Computed values

[DFT (PBEsol)] inverse Heusler CoMn₂Si: magnetic moment = 0.75 μB/atom
[DFT (PBEsol)] Co7Cu [C2/m]: magnetic moment = 1.42 μB/atom